Simulation summary

[HSE06] LaTlSSe (P-6m2): theoretical lowest direct band-gap energy E_dir = 2.989 eV
[r2SCAN+D3(BJ)] Mg₂Al₂S₃Te₂ (P-3m1) (remark: without LO-TO splitting): top zone-centre optical mode = 574 1/cm
[r2SCAN] RbK₄AuBi₂ (R-3m) (remark: doubtful): ⟨ε_∞⟩ = 7.009, n_∞ (orientational average) = 2.647
[SevenNet-0 (machine-learned potential)] ZrPtSn (P-62m) (remark: doubtful: it relaxed to a cell whose proportions differ from the given one's by over 8%; without LO-TO splitting): top zone-centre optical mode = 178 1/cm
[HISS+SOC] Mg₂HgZn₂Se₅ (I-4m2), at 1 GPa: theoretical bandgap energy = 2.21 eV
[PBEsol] Mg₆S₃OSe₂ (P1): volume = 21.3 A^3/atom
[HSE06] BaTeSeS (Pmm2): near-Fermi-level density of states (DOS, window half-width ≈ 0.4 eV) = 0.099 states/eV per atom
[LDA] Cs₄KH₅ (R-3m) (remark: doubtful: it includes the strain energy of another functional's geometry): ΔH_f = -0.28 eV/atom
[PBEsol] Zn2Si (Fm-3m): ω_max(Γ) of the simulation cell = 307.6 1/cm
[HSE06] WCo3Al2 (P4/mmm): volume = 11.5 A^3/atom
[PBEsol] WCuNi₂ (I-4m2) (remark: without LO-TO splitting): top zone-centre optical mode = 264 1/cm
[PBEsol] CdHg₂Zn₃Te₆ (P3m1): C44 = 15.45 GPa, ν (Hill average) = 0.328, speed of sound (longitudinal, polycrystalline) = 3.221 km/s, S-wave velocity of the polycrystalline material = 1.629 km/s, Debye temperature derived from elastic moduli = 172.9 K
[HSE06] Ba₂Al₃GaO₈ (P1): theoretical bandgap energy = 5.46 eV
[PBEsol] PbCdSn₂Se₄ (P2/m), +1.5% uniaxial strain along [100]: strain energy = 0.889 meV atom⁻¹, uniaxial tensile stress (negative in compression) = 0.741 GPa
[r2SCAN-L] Y3GaN (Pm-3m): ΔH_f = -1.08 eV/atom
[r2SCAN] Y₂RhAuAl₄ (Amm2): volume = 19.2 A^3/atom